Calculated properties

1. one Ir atom on free-standing monolayer 1H-WSe2 with O in place of one Se of the upper face: rev-vdW-DF2 on r²SCAN+rVV10 geometries (remark: the same calculation in r2SCAN+rVV10 missed its lab check; the saddle is unconfirmed) transition-state energy relative to the isolated atom, for passage through the sheet -1.19 eV, energy at the top of the pass-through path measured from the adatom state on the pristine monolayer 1.63 eV
2. orthorhombic LuPtGa (Pnma), r2SCAN structure, axes b < a < c: LAK ρ₀λ product along a (constant mean free path approximation) 11.0 ×10⁻¹⁶ Ω m², (ρ₀λ)_b, constant mean free path 13.7 ×10⁻¹⁶ Ω m², ρ₀λ product along c (constant mean free path approximation) 22.7 ×10⁻¹⁶ Ω m², constant-mean-free-path ρλ (harmonic mean over the three principal axes) 14.4 ×10⁻¹⁶ Ω m²
3. SiO₂(0001) (α-quartz) with a surface hydroxyl density of 9.7 nm⁻² in the form of geminal silanols, etch step (*O)2Si(OH)2 + HF(g) → (*O)SiF(OH)2 + *OH (HF breaking the Si-O back bond, with a neighbouring group of the surface as the proton's relay), 1.44 nm² cell: transition-state theory on r²SCAN+rVV10 (remark: this method missed its lab check on barriers; a higher saddle may lie on the way) common logarithm of the reaction frequency per free site in s⁻¹ at 25 °C, gas supplied at 1 Torr -17.5, common logarithm of the reaction frequency per free site in s⁻¹ at 250 °C, gas supplied at 1 Torr -9.2, common logarithm of the reaction frequency per free site in s⁻¹ at 600 °C, gas supplied at 1 Torr -4.7, log10 k (k in s⁻¹) at 25 °C, starting from the adsorbed state -16.5, log10 k (k in s⁻¹) at 250 °C, starting from the adsorbed state -4.3, log10 k (k in s⁻¹) at 600 °C, starting from the adsorbed state 2.2
4. a-InGaZnO₄, Ga atom (bonded to 4 O at 1.82 to 1.91 Å), defect-free, quenched sample 1: HSE06 on r²SCAN geometries (remark: such values missed their lab check; a learned potential made the glass) ⁷¹Ga quadrupole coupling constant (C_Q) 19.5 MHz
5. transition state of the gas-phase reaction Hf(CH3O)3Cp + Si(OH)(NH2)3 → Hf(OSi(NH2)3)(CH3O)2Cp + CH3OH, singlet path; second reactant: a molecular model of a silanol on nitride; surface modeled: silicon nitride: ωB97X-D3(BJ) forming H–O bond length 1.27 Å, Mayer bond order of the forming H-O bond 0.41
6. Sr-site-substituted SrTiO₃ in the perovskite structure (4 Ba per 8 f.u.), one quasi-random cell, stress-free, space group Cc, pseudocubic axes a ≤ b ≤ c: DFT (LDA) (remark: not checked against measurements; the cell is polar, so this may be a frozen ferroelectric's response; omits the quantum motion that keeps real SrTiO3 non-polar; includes local shifts around the defects) ionic polarization P_ion (nominal charges) 12.4 μC/cm2
7. tetragonal strontium titanate (I4/mcm), vacancy on the strontium sublattice, charge -1, spin 1/2, about C1 symmetry, nucleus: Sr with 12 O at 2.55 to 3.03 Å, 3.03 Å from the atom with the most spin: r²SCAN on HSE06 geometries (remark: this charge is never the stable one; some of the distortion may be the host's own) ⁸⁷Sr quadrupole coupling e²Qq/h 6.19 MHz, spin density integrated over the atom's Voronoi cell -0.003 electrons
8. bare monoclinic-phase ZrO₂ (1̄11) substrate, surface O atom (bonded to 2 Zr; level with the surface's top heavy atom; one of 3 alike): r²SCAN+rVV10 length of the O–Zr bond 1.98 Å
9. rutile TiO2, (110) film strained 25% of the way to the lattice of SnO2, space group Ima2, the ideal rutile cell's axes a ≤ b: DFT-PBEsol (remark: not checked against measurements) unit cell parameter a 4.595 Å, lattice constant b 4.595 Å, c-axis length 3.007 Å, formula unit volume Vfu 31.75 Å3, greatest deviation of any interaxial angle from 90° 1.0 deg
10. amorphous In-Ga oxide (In:Ga = 1:1), In atom (bonded to 6 O; 3.78 Å from the defect) at an O vacancy (charge +2; the missing O was bonded to 2 In and 1 Ga; nearest metals In at 2.1 Å, Ga at 2.5 Å, In at 2.6 Å, In at 3.2 Å and In at 3.3 Å): DFT (r2SCAN) (remark: not checked against measurements; a learned potential made the glass; includes a lasting rearrangement of the glass; without the cell's charged background, about 0.2 eV higher per unit of positive charge; with the core hole its sign may differ) ΔEB(In 1s, initial state) with respect to the pristine-film In average -0.48 eV, initial-state In 1s core-level binding energy shift relative to the same atom in the defect-free structure -0.29 eV
11. beta-silicon nitride, indium-for-silicon substitution, charge -3, In relaxed off the site, like an interstitial beside a vacancy, no free-carrier scattering, averaged over directions: PBEsol (partly with r²SCAN force constants) + T-matrix and Boltzmann transport (remark: the same calculation in r2SCAN missed its lab check on dopants that give free carriers; the defect's scattering is probably a little low; this method makes the pure crystal's conductivity far too high) κph (T = 300 K, n_def = 1 × 10¹⁷ cm⁻³) 162 W m-1 K-1, κL at 300 K with 1 × 10¹⁸ defects/cm³ 154 W m-1 K-1, 300 K lattice thermal conductivity at a defect density of 1E19 cm-3 118 W m-1 K-1, 300 K lattice thermal conductivity at a defect density of 1E20 cm-3 49.7 W m-1 K-1
12. antipolar orthorhombic (Pbca) Hf0.5Zr0.5O2 with Sc on 6.25% of the cation sites and compensating vacancies on 1.56% of the O sites, stress-free, one quasi-random Hf15Zr15Sc2O63 cell: HSE06 on r²SCAN+rVV10 geometries (remark: not checked against measurements) highest occupied level relative to that of the polar Pca2_1 phase, aligned at the anions -0.10 eV, lowest unoccupied level relative to that of the polar Pca21 phase, aligned at the anions -0.01 eV